DFT results

Cl at the asymmetric 82° grain boundary (-1 3 -2)/(-1 0 1) in C54 TiSi2, lowest arrangement found, 4.97 solute atoms per nm², with a the shortest axis and c the longest
functional: RPBE
remark: not checked against measurements; the solute changed the boundary's structure; counted from an added atom in the bulk, though it's lower there on a host's site; a lower structure may exist
segregation energy from an interstitial site in bulk TiSi2 (negative if bound) (mean per solute atom): -3.74 eV

interstitial B at the coincidence interface of C54 TiSi2(001) with N-terminated wurtzite AlN(000-1), one solute atom per 0.79 nm², matched at 4:9 surface cells, rotated by 0.1°, AlN strained by 2.5% and 1.9%, with a the shortest axis and c the longest
functional: RPBE
remark: not checked against measurements; an idealized interface, with no sites tried inside the AlN
interstitial segregation energy from bulk TiSi2 at the lowest-energy segregation site (negative if exothermic): -1.81 eV